Calculated properties

We ran rVV10 on a Zn-for-In substitution (ZnIn) in HgInCl in I4/mmm (1/10 substitution) and found that its substitution energy is 1.02 eV.
We ran PBEsol on Zn substituting for Ga (site 5 of 5) in Ga5AlN3As3 in P3m1 (1 in 15) (remark: doubtful: the cell isn't fully relaxed) and found that its substitution energy is 0.03 eV.
When Cd substituting for Ga (site 1 of 8) in Ga8TeSe4S3 in P3m1 (1 in 24) is calculated with PET-OMat-S+D3(BJ) (machine-learned potential), the substitution energy is 0.63 eV.
We ran PBEsol on a W-for-Cr substitution (WCr) (12-fold site) in Cr23C6 in Fm-3m (1/23 substitution) and found that its substitution energy is 1.01 eV.
When a Nb-for-Ta substitution (NbTa) (site 3 of 3) in Ta3WO6 in R3 (1/12 substitution) is calculated with r2SCAN+D3(BJ), the substitution energy is -1.01 eV.
When a Zn-for-Ni substitution (ZnNi) (site 3 of 4) in MoNi9Al2 in P4/mmm (1/36 substitution) is calculated with r²SCAN, the substitution energy is 0.17 eV.
When an O-for-N substitution (ON) (next to 2 Al, 1 Ga and 1 In) in InGaAl3N5 in Cm (1/15 substitution) is calculated with HSE06 (remark: doubtful: it includes the strain energy of another functional's geometry), the substitution energy is -0.85 eV.
When an Ag-for-Pt substitution (AgPt) (site 1 of 5) in NbPt12Zn3 in P4/mmm (1/24 substitution) is calculated with N12 (remark: doubtful: it includes the strain energy of another functional's geometry), the substitution energy is 1.31 eV.
When Co substituting for Fe in WFe2Ni in P4/mmm (1 in 16) is calculated with SevenNet-l3i5 (machine-learned potential), the substitution energy is -0.08 eV.
We ran LDA on a Pd-for-Sn substitution (PdSn) in kesterite Cu2ZnSnSe4 (1/4 substitution) (remark: doubtful: it includes the strain energy of another functional's geometry) and found that its substitution energy is 1.44 eV.
We ran HSE06 on a Ta-for-Zr substitution (TaZr) in ZrRu3C in Pm-3m (1/8 substitution) and found that its substitution energy is 1.11 eV.
We ran r²SCAN on a Sb-for-Zr substitution (SbZr) (6-fold site) in Zr3AlC2 MAX phase (1/18 substitution) and found that its substitution energy is 7.23 eV.
When an Al-for-Si substitution (AlSi) (site 1 of 2) in Ta2MoSi2C5 in P3m1 (1/8 substitution) is calculated with HSE06 (remark: doubtful: it includes the strain energy of another functional's geometry), the substitution energy is -0.51 eV.
When F substituting for C (next to 3 Al and 3 Zr) in Al4Zr2C5 in R-3m (1 in 20) is calculated with HSE06, the substitution energy is -2.91 eV.
We ran LDA on In substituting for Zn (site 7 of 7) in HgZn7S7Te in Pm (1 in 14) (remark: doubtful: it includes the strain energy of another functional's geometry) and found that its substitution energy is 1.73 eV.
When a S-for-O substitution (SO) in Cs2OsO2F4 in I4/mmm (1/8 substitution) is calculated with SevenNet-0 (machine-learned potential), the substitution energy is 2.33 eV.